orthorhombic La3MnC3 (Cmcm, no. 63) / r2SCAN / plasma frequency: 2.04 eV / v_F,rms: 2.56 ×10⁵ m/s / figure of merit ρ_0λ: 33.9 ×10⁻¹⁶ Ω m² / smallest intraband plasma frequency: 1.97 eV / maximum plasma frequency: 2.11 eV / ρλ along the most favorable axis: 31.5 ×10⁻¹⁶ Ω m²
cubic BaSrMgAg (F-43m, no. 216) / r2SCAN / D(E_F): 0.91 per eV per atom
tetragonal KLiS (P4/nmm, no. 129) / r2SCAN / number of electrons in occupied 3p states per K atom: 6.0 / barycentre of the filled part of the K 3p band referenced to the valence band edge E_v: -13.27 eV / number of electrons in occupied 3p states per S atom: 5.4 / barycentre of the filled part of the S 3p band referenced to the valence band edge E_v: -0.96 eV
pyrochlore Lu2Mn2O7 / r²SCAN+U / hull distance: 0.0 meV per atom / ρ: 8.04 g cm⁻³
Sc2NiCuGa4 (Amm2) / r2SCAN / unscreened intraband plasma energy: 3.48 eV / minimum principal-axis bare plasma energy ħω_p,min: 2.58 eV / first (lowest) plasmon energy: 14.69 eV / percentage of solar radiation absorbed by an opaque slab: 45 % / luminous transmittance T_lum for a 10 nm thin film: 22 % / width of the photon-energy range with hyperbolic dispersion: 0.00 eV
C8H17N3O5 (P21) / r²SCAN+rVV10 / average volume per atom: 8.3 A^3/atom
tetragonal Fe2Ru4GaAl (P4/mmm, no. 123) / r2SCAN / compression modulus: 234 GPa
hexagonal Nb5Si4 (P63/mcm, no. 193) / r2SCAN (remark: metallic, and in good metals electrons carry most of the heat) / B/G ratio: 1.89 / longitudinal acoustic velocity: 7.00 km/s / transverse elastic wave velocity v_t: 3.90 km/s / average acoustic velocity: 4.34 km/s / Debye temp.: 516 K / minimum lattice thermal conductivity: 1.3 W/m-K
monoclinic CsVS2 (C2/c, no. 15) / r²SCAN+rVV10 / valence-band separation E_v1 − E_v2: 0.00 eV
rhombohedral Na3Rh(NO2)6 (R-3m, no. 166) / r2SCAN / number of electrons in occupied 4d states per Rh atom: 7.7 / barycentre of the filled part of the Rh 4d band referenced to the valence band edge E_v: -2.05 eV / number of electrons in occupied 2p states per N atom: 2.5 / barycentre of the filled part of the N 2p band referenced to the valence band edge E_v: -7.22 eV / number of electrons in occupied 2p states per O atom: 4.5 / barycentre of the filled part of the O 2p band referenced to the valence band edge E_v: -3.66 eV
monoclinic Ba3O2Br2 (C2/m, no. 12) / r²SCAN+rVV10 shifted to the HSE06 gap / refractive index n (λ → ∞): 1.82 / electronic dielectric constant: 3.32 / 589 nm refractive index: 1.86 / long-wavelength refractive-index anisotropy: 0.038 / optical anisotropy Δn (589 nm): 0.041 / Abbe's number: 33
monoclinic Y6P3Se2S (C2/m, no. 12) / r2SCAN / modulus of rigidity (G): 58.4 GPa / E-modulus: 143 GPa / transverse contraction ratio: 0.23 / ρ: 4.91 g cm⁻³ / B: 87.4 GPa / universal elastic anisotropy (A_U): 0.64
tetragonal Sr2Pd3GaAl4 (P-4m2, no. 115) / r2SCAN / mean Bader charge on strontium atoms: 1.37 e / mean Bader charge on palladium atoms: -2.22 e / mean Bader charge on gallium atoms: -1.18 e / mean Bader charge on aluminum atoms: 1.27 e
rhombohedral Ca2Ni6SiP (R-3m, no. 166) / r2SCAN / mean Bader charge on calcium atoms: 1.41 e / mean Bader charge on nickel atoms: -0.38 e / mean Bader charge on silicon atoms: 0.16 e / mean Bader charge on phosphorus atoms: -0.70 e
cubic BaAu4Sn12 (Im-3, no. 204) / r2SCAN / number of electrons in occupied 5p states per Sn atom: 2.7 / mean energy of the filled tin 5p states measured from the Fermi level: -2.84 eV
monoclinic Ca4GeI4 (C2/m, no. 12) / r²SCAN+rVV10 / hull distance: 0.0 meV per atom / cohesive energy: 3.59 eV atom⁻¹ / ρ: 3.93 g cm⁻³ / DFT+SOC formation energy: -1.491 eV atom⁻¹
ErFe6Ge6 (P6/mmm) / r2SCAN / real part of the dielectric function at 633 nm: 5.8 / ε_2 at 633 nm: 22
orthorhombic TaV2O6 (Amm2, no. 38) / r²SCAN+U / depth of the opposite-spin VBM below the overall VBM: 1.70 eV / CBM offset between the two spin channels: 0.96 eV
LaCuAsP (Imm2) / r2SCAN / abs(C_Q) for Cu: 6.34 MHz / highest Cu NQR frequency: 3.22 MHz / principal component of the electric field gradient at the arsenic site: 23.7 ×10²¹ V/m² / arsenic electric field gradient (EFG) asymmetry parameter: 0.59 / abs(C_Q) for As: 178 MHz / highest As NQR frequency: 94.0 MHz
hexagonal CeIrSn (P-62m, no. 189) / r2SCAN / maximum spin moment within an atomic sphere: 0.75 Bohr magnetons
orthorhombic SrCu4Ag (Cmmm, no. 65) / r2SCAN / Sr 4d projected DOS at the Fermi level (states/eV per Sr atom): 0.65 / Cu 3d projected DOS at the Fermi level (states/eV per Cu atom): 0.10 / Ag 4d projected DOS at the Fermi level (states/eV per Ag atom): 0.059
HfCo3P2 (C2/m) / r2SCAN / spontaneous magnetization: 0.13 T / spin polarization at the Fermi level: 30 %
hexagonal HoZnIn (P63/mmc, no. 194) / r2SCAN / perceptual lightness L*: 71 / CIE a*: 6 / b* value: -1 / C* (CIELAB color): 6
monoclinic In2Sn2S5 (C2/m, no. 12) / r²SCAN+rVV10 shifted to the HSE06 gap / calculated absorption onset relative to the band gap: 0.07 eV / photon energy at which the direct absorption coefficient reaches 10 μm⁻¹: 1.96 eV / optical absorption coefficient for vertical transitions at a wavelength of 589 nm: 11 per μm / ideal solar cell efficiency for a 0.5 μm thick absorber with direct absorption only: 17.6 %
orthorhombic TiIr6Ga5 (Immm, no. 71) / r2SCAN / plasma frequency: 4.03 eV / v_F,rms: 5.62 ×10⁵ m/s / figure of merit ρ_0λ: 17.8 ×10⁻¹⁶ Ω m² / smallest intraband plasma frequency: 2.78 eV / maximum plasma frequency: 5.59 eV / ρλ along the most favorable axis: 9.50 ×10⁻¹⁶ Ω m²
rhombohedral LaZnGeBr (R-3m, no. 166) / r²SCAN+rVV10 / valence-band hole effective mass within the ab plane: 1.1 m_0 / hole effective mass along the c axis: 22 m_0
monoclinic PdTeO4 (P21/c, no. 14) / r²SCAN shifted to the HSE06 gap / n_b(589 nm): 2.75 / refractive index n for 589 nm light polarised at 29° to the c axis: 2.90 / refractive index n at 50° from [100] (λ = 589 nm): 4.09
π-GdBO3 (C2/c, no. 15) / r2SCAN / maximum spin moment within an atomic sphere: 6.87 Bohr magnetons / average spin splitting in the highest 1 eV of occupied states: 0.017 eV / average spin splitting in the lowest 1 eV of unoccupied states: 0.003 eV / energy by which the best altermagnetic configuration is favored over the best non-altermagnetic one: 0.0 meV per magnetic atom
tetragonal BaMg2NiIn (P4/mmm, no. 123) / r2SCAN / maximum ρλ over the transport axes: 36.2 ×10⁻¹⁶ Ω m² / transport spin polarization P_t: 33 %
tetragonal Sr2Cu2CoO2S2 (I4/mmm, no. 139) / r2SCAN / abs(C_Q) for S: 1.50 MHz / highest S NQR frequency: 0.859 MHz
trigonal AgAs2Br (P3m1, no. 156) / r²SCAN+SOC / spin splitting ΔE_VB: 15 meV / conduction-band spin splitting: 23 meV
cubic ScIrPdGa (F-43m, no. 216) / r2SCAN / wavelength of the dip in R(λ): 470 nm / reflectivity at the dip wavelength: 37 %